According to DFT (r2SCAN), a neutral indium antisite on the gallium site (InGa) in Ca1 Ga2 In2 [#139] (25-site supercell) has a density of states within about 0.4 eV of the Fermi level of 0.259 states/eV per atom. According to TM, Ca1 Co4 P2 [#136] has a density of states within about 0.4 eV of the Fermi level of 0.903 states/eV per atom. At the DFT-PBEsol level, a molybdenum-for-tantalum substitution (MoTa) in Ta2GaC MAX phase [#194] (on 1 of 16 sublattice sites) shows a density of states within about 0.4 eV of the Fermi level of 0.361 states/eV per atom. According to hybrid DFT (HSE06), O substituting for N in TiTaN [P3m1] (1 in 9) has a density of states within about 0.4 eV of the Fermi level of 0.259 states/eV per atom. At the TASK level, a manganese-for-chromium substitution (MnCr) (site 2 of 2) in C3 Cr1 Ta1 Ti1 [#8] (on 1 of 4 sublattice sites) (remark: doubtful: the cells may differ in a second way, such as a distortion that only some of them made, so their differences needn't come from the stated change) shows a density of states within about 0.4 eV of the Fermi level of 0.233 states/eV per atom, a spin polarisation near the Fermi level of -6.95 %, a net spin moment of the cell of 0.932 μB and a largest spin moment on one atom of 2.803 μB. At the hybrid DFT (HSE06) level, a cobalt-for-platinum substitution (CoPt) in tetragonal diplatinum silicide (on 1 of 16 sublattice sites) (remark: doubtful: the cell's symmetry or starting geometry may have kept it from a lower structure) shows a density of states within about 0.4 eV of the Fermi level of 0.352 states/eV per atom. According to DFT (LDA), a neutral gallium vacancy (VGa) (next to 3 Al and 9 Ga) in Ag1 Al1 Ga3 [#186] (40-site supercell) has a density of states within about 0.4 eV of the Fermi level of 0.358 states/eV per atom. According to HSE03, MgScPd4Ga2 [R-3m] has a density of states within about 0.4 eV of the Fermi level of 0.363 states/eV per atom. According to DFT (r2SCAN), a neutral Pt vacancy (site 5 of 5) in Pt5SSe8Te [P3m1] (45-atom cell) has a density of states within about 0.4 eV of the Fermi level of 0.267 states/eV per atom. According to r²SCAN+SOC, a neutral helium interstitial defect (He_i) in As1 Pd1 Y1 [#129] (24-site supercell) has a density of states within about 0.4 eV of the Fermi level of 0.106 states/eV per atom. According to hybrid DFT (HSE06), Au1 Co1 In3 [#156] has a density of states within about 0.4 eV of the Fermi level of 0.274 states/eV per atom. At the DFT-PBEsol level, a neutral yttrium vacancy (VY) (next to 3 P and 3 S) in C1 P3 S4 Y8 [#166] (32-site supercell) shows a density of states within about 0.4 eV of the Fermi level of 0.184 states/eV per atom.